Simulation summary

formula & symmetry & case & functional & remark & result & expt. \\
\hline
Au4Br3Cl & Imm2 & - & DFT-PBE & - & me* 0.96 m0 & - \\
AlYN2 & R3m, no. 160 & - & SevenNet-0 (machine-learned potential) & - & E_form -1.21 eV atom⁻¹ & - \\
α-SnS(010) & Pnma, no. 62 & 6.0 Å thick film & PBE+rVV10L & - & ionization potential 5.18 eV & SnS (Pnma): ionisation energy = 4.71 eV (single crystal, 300 K, XPS) \\
rock-salt LiCl(110) & - & 14.3 Å thick film & DFT-PBEsol & - & nearest-neighbor distance averaged over all atoms 2.437 angstrom; slab thickness d between the centres of the outermost atoms 12.60 angstrom; shortest interatomic contact 2.350 angstrom & - \\
AlIn2BP4 & Cm, no. 8 & - & DFT-PBEsol & - & shear modulus (VRH average) 41.49 GPa; E_VRH 106.6 GPa; Poisson's ratio (Hill) 0.284; Vickers hardness HV from an empirical formula 6.265 GPa; vL (polycrystal) 5.841 km s⁻¹; aggregate shear-wave velocity VS 3.208 km s⁻¹ & - \\
MoSSe & P-6m2 & As substituting for Se, 1 in 8 & DFT (LDA) & doubtful & net μ_spin per cell 0.352 μB; maximum atom-resolved spin moment 0.067 μB & - \\
L12 FePd3 & Pm-3m, no. 221 & neutral missing iron atom (VFe), 32-atom supercell & DFT-PBEsol & - & DOS near EF (about ±0.4 eV) 0.952 states/eV per atom; spin polarization near the Fermi level -35.24 %; maximum atom-resolved spin moment 3.272 μB & - \\
ZnCoTe2 & P-4m2, no. 115 & neutral missing tellurium atom (VTe), +3% biaxial (001) strain, 32-atom supercell, elemental reference states & DFT (r2SCAN) & doubtful: it includes the strain energy of another functional's geometry & defect formation energy 3.63 eV & - \\
Nb2LiNaO6 & R3, no. 146 & - & DFT-PBEsol & - & maximum phonon frequency at Γ (simulation cell) 893.2 cm⁻¹; formation energy referenced to the R3c phases of LiNbO3 and NaNbO3 16.66 meV/atom & - \\
Ti3HfN2 & Amm2, no. 38 & - & DFT-PBE & - & DOS near EF (about ±0.2 eV) 0.470 states/eV per atom & - \\
Al6As5P(10-10) & P31m, no. 157 & 18.1 Å thick film & DFT-PBE & - & surface energy per unit area 0.65 J m-2 & - \\
RhTe2 & Pa-3 & I substituting for Te, 1 in 16 & AM05 & - & DOS near EF (about ±0.4 eV) 0.616 states/eV per atom & - \\
Cd3Hg3S2Se4 & P3m1 & Sb substituting for Se (site 2 of 4), 25% Sb & DFT-PBEsol & doubtful & net μ_spin per cell 0.111 μB; maximum atom-resolved spin moment 0.035 μB & - \\
Sn2Mg2As3 & R3m, no. 160 & neutral missing tin atom (VSn) (3-fold site), supercell size: 28 atoms, reference: pure elements & PET-MAD-S 1.6 (machine-learned potential) & - & defect formation energy 0.88 eV & - \\
AlB3N2P2 & Cm & - & PBEsol+D3 & - & calculated band gap 1.48 eV & - \\
Pb4SiGe(101) & P4/mmm, no. 123 & 16.6 Å thick film & DFT-PBE & - & surface energy per unit area 0.36 J m-2 & - \\
Al2Au2Th & P4/nmm, no. 129 & neutral missing gold atom (VAu) (4-fold site), 30-atom supercell & DFT-PBEsol & - & DOS near EF (about ±0.4 eV) 0.503 states/eV per atom & - \\
tetragonal SiS2 & I-42d, no. 122 & neutral interstitial sulfur (S_{i}), 24-atom simulation cell, S-rich chemical potentials & DFT (r2SCAN) & - & defect formation energy 1.71 eV & - \\
AlGa5Sb6 & P2, no. 3 & neutral antimony antisite on the gallium site (SbGa) (site 1 of 3), supercell size: 24 atoms, reference: pure elements & SevenNet-0 (machine-learned potential) & - & defect formation energy 0.89 eV & - \\
rock-salt PbTe(001) & - & 9.8 Å thick film & DFT (LDA) & - & EA 4.11 eV & PbTe (Fm-3m): electron affinity = 4.6 eV \\
CoMnCaP2 & I-4m2, no. 119 & - & PET-OMat-S (machine-learned potential) & - & shear modulus (VRH average) 70.79 GPa; E_VRH 161.1 GPa; elastic modulus C11 234.4 GPa; elastic modulus C12 58.74 GPa; elastic modulus C13 36.93 GPa; elastic modulus C33 65.18 GPa & - \\
CoAgSrAs2(100) & P4/nmm, no. 129 & 8.7 Å thick film & revPBE & - & DOS near EF (about ±0.2 eV) 0.685 states/eV per atom & - \\
InAl7P6As2 & C2, no. 5 & - & PET-MAD-S 1.6+D3(BJ) (machine-learned potential) & - & shear modulus (VRH average) 42.79 GPa; E_VRH 108.1 GPa; maximum phonon frequency at Γ (simulation cell) 457.6 cm⁻¹; formation energy referenced to the I212121 phases of In4P3As and Al4P3As 7.546 meV/atom & - \\
Ga2AlP2As & Cm & neutral Al interstitial, 36-atom cell & DFT-PBEsol & - & greatest distance moved by any host atom 0.158 angstrom & - \\